With M05, we obtain for selenium replacing tellurium (SeTe) in Ag1 Sc1 Te2 [P-3m1, no. 164] (12.5% Se doping) a calculated widest gap near the Fermi level of 1.625 eV and a calculated gap between filled and empty levels of 1.625 eV.
Calculations on a neutral interstitial oxygen atom (O(i)) in Al1 B4 N5 [I-4, no. 82] (30-atom supercell) with MN15-L yield a calculated widest gap near the Fermi level of 4.471 eV and a calculated gap between filled and empty levels of 4.471 eV.
Calculations on Sn substituting for Al in YAlO3 [Pnma] (1 in 8) with optB88-vdW yield a calculated widest gap near the Fermi level of 3.803 eV and a calculated gap between filled and empty levels of 0.139 eV.
Calculations on Al3 Ga2 In3 P8 [Pm, no. 6] with DD-r²SCANH yield a calculated widest gap near the Fermi level of 2.197 eV and a calculated gap between filled and empty levels of 2.197 eV.
With DFT-HSE06, we obtain for antimony replacing phosphorus (SbP) in Br1 P1 Zn2 [I-42d, no. 122] (site fraction 1/10) a calculated widest gap near the Fermi level of 2.478 eV and a calculated gap between filled and empty levels of 2.478 eV.
With mBJ, we obtain for Al7 As3 P4 [Cm, no. 8] a calculated widest gap near the Fermi level of 2.190 eV and a calculated gap between filled and empty levels of 2.190 eV.
Calculations on sulfur replacing selenium (SSe) (site 4 of 8) in Cd7 Hg1 Se8 [P3m1, no. 156] (site fraction 1/24) with PBE0 yield a calculated widest gap near the Fermi level of 1.861 eV and a calculated gap between filled and empty levels of 1.861 eV.
With DFT-HSE06, we obtain for Pb substituting for Ag in MgAg2GeS4 [Pmn21] (25% Pb) a calculated widest gap near the Fermi level of 1.432 eV and a calculated gap between filled and empty levels of 0.000 eV.
Calculations on rhenium replacing lutetium (ReLu) in M-type lutetium orthotantalate [C2/c, no. 15] (25% Re doping) with DFT-HSE06 yield a calculated widest gap near the Fermi level of 2.458 eV, a calculated gap between filled and empty levels of 1.565 eV and a net spin moment of the cell of 2 μB.
With r²SCAN+D3(BJ)-ATM, we obtain for neutral arsenic on the antimony site (AsSb) (site 2 of 2) in As5 Ga7 Sb2 [P1, no. 1] (28-atom supercell) a calculated widest gap near the Fermi level of 0.531 eV and a calculated gap between filled and empty levels of 0.531 eV.
With AK13, we obtain for a neutral interstitial oxygen atom (O(i)) in Al5 As7 Ga2 [Imm2, no. 44] (28-atom supercell) a calculated widest gap near the Fermi level of 2.201 eV and a calculated gap between filled and empty levels of 2.201 eV.
With DFT-HSE06, we obtain for neutral molybdenum on the tungsten site (MoW) in a sheet of Mo1 Se1 Te3 W1 (36-atom supercell) a calculated widest gap near the Fermi level of 1.564 eV and a calculated gap between filled and empty levels of 1.564 eV.